Simulation summary

B2PS (space group P-3m1) by DFT-HSE06 -> calculated band gap 1.68 eV
BaSrScNbO6 (space group P42/m) by DFT-HSE06 -> formation energy per atom -3.23 eV per atom
TlCd(NO2)3 (space group R3) by DFT-r2SCAN -> calculated band gap 2.47 eV
TiMoBr2Cl4 (space group P2/c) by r2SCAN+U+rVV10 -> D_calc 3.56 g cm⁻³, energy relative to the most stable decomposition products 8 meV atom⁻¹
LiTiReO6 (space group P312) by DFT-r2SCAN -> D_calc 5.55 g cm⁻³, energy relative to the most stable decomposition products 168 meV atom⁻¹, cohesive energy of the solid 5.70 eV per atom
KInBr2 (space group P4/mmm) by DFT-HSE06 -> calculated E_g^dir 2.12 eV
stannite Cu2CdGeS4 by HSEsol -> formation energy per atom -0.55 eV per atom
ZrNbGa (space group I4/mmm), non-spin-polarized by DFT-r2SCAN -> formation energy per atom -0.51 eV per atom
Na3Ni10O20 (space group Pmma) by r2SCAN+rVV10 -> D_calc 4.31 g cm⁻³, energy relative to the most stable decomposition products 6 meV atom⁻¹, cohesive energy of the solid 4.50 eV per atom
YAlO3 (space group I4/mcm) by DFT-r2SCAN -> D_calc 5.42 g cm⁻³, cohesive energy of the solid 6.84 eV per atom [expt.: YAlO3 (perovskite, Pnma): density = 5.35 g/cm³ (from unit-cell volume)]
Cs2Ac(N3)Te2 (space group P-3m1) by r2SCAN+rVV10 -> total magnetic moment per atom 0.00 μ_B/atom
B13C2 (space group R-3m) by DFT-r2SCAN -> formation energy per atom 1.13 eV per atom